First-principles data

At the r²SCAN+rVV10 level, Pb2CdAs2 (space group R-3m) shows a calculated energy gap of 0.0 eV.